Computed values

When the VNiAl(001) surface (P4mm) (slab: large) is calculated with the study of adsorption in BEEF-vdW (on RPBE's structures), the Bayesian error estimate for the OH adsorption energy (BEEF-vdW) is 0.24 eV. When AgCu₄Er(111) (F4̄3m, cubic) is calculated with the study of adsorption in BEEF-vdW (on RPBE's structures), the Bayesian error estimate for the OH adsorption energy (BEEF-vdW) is 0.24 eV, the BEEF-vdW ensemble uncertainty in the Cl adsorption energy is 0.21 eV and the σ$_{BEEF}$-vdW(ΔE$_{ads}$(Cl) − ΔE$_{ads}$(OH)) is 0.07 eV. We ran the study of adsorption in BEEF-vdW (on RPBE's structures) on the ErNiCu(110) surface (Imma) and found that its Bayesian error estimate for the OH adsorption energy (BEEF-vdW) is 0.34 eV, its BEEF-vdW ensemble uncertainty in the Cl adsorption energy is 0.27 eV and its σ$_{BEEF}$-vdW(ΔE$_{ads}$(Cl) − ΔE$_{ads}$(OH)) is 0.11 eV.